Simulation summary

Formula, Space group, Functional, Bulk modulus of elasticity [GPa]
stephanite (Ag₅SbS₄), -, DFT (r2SCAN), 37.1
Hf₃Cu₄ intermetallic, #139, DFT (r2SCAN), 140
lutetium silver sulfide (LuAgS₂), #141, DFT (r2SCAN), 56.8
bismuth tantalum oxide (BiTa₃O₉), #11, DFT (r2SCAN), 117